Calculated properties

1. reaction 2 MoOCl4(g) + 7/6 Si3H8(g) → MoSi2(s) + MoO2Cl2(g) + 3/2 SiCl4(g) + 14/3 H2(g): r2SCAN+rVV10//rev-vdW-DF2 (remark: this method missed its lab check, putting depositions too far uphill) reaction energy from total electronic energies -5.99 eV, free energy change of the reaction at 200 °C, 1 bar of each gas -7.95 eV, free energy change of the reaction at 300 °C, 1 bar of each gas -8.32 eV, free energy change of the reaction at 400 °C, 1 bar of each gas -8.69 eV